First-principles data

Task: estimate the rev-vdW-DF2 result for Ru(dmpd)2 adsorbed on Ru(0001) precovered with 7.5 O per nm² (1.59 nm² cell, dmpd: 2,4-dimethylpentadienyl).
Answer: nearest surface Ru distance from adsorbate C 2.19 Å, longest Ru-C bond length in the adsorbate 2.44 Å, longest C–C bond in the adsorbed species 1.51 Å, Ru-H bond length of the adsorbed species 1.93 Å and C-H bond length of the adsorbed species 1.16 Å